DFT results

According to AM05, HgCd4MgSeS5 (Cm, monoclinic) has a conduction-band effective mass of 0.13 m_e.
According to r²SCAN, half-Heusler NiLuSb has a conduction-band effective mass of 0.69 m_e.
At the GGA-PBE level, ScTaO4 (Cmc21) (remark: doubtful) shows a conduction-band effective mass of 2.17 m_e.
According to DFT-LDA, a sheet of BN (P-6m2) (1 layer) has a conduction-band effective mass of 0.92 m_e.